Calculated properties

formula & symmetry & system & theory & result \\
\hline
Ti2Nb3Ru5 & P4/mmm & - & HISS & mean atomic volume 15 Å³ per atom \\
CoCu2 & P-3m1 & -1.5% biaxial strain in the (0001) plane & PBEsol & orbital magnetic moment of the most magnetic element 0.059 μB; total energy per atom referenced to zero strain 6.693 meV atom⁻¹; mean in-plane stress σ_∥ (positive = tensile) -6.522 GPa \\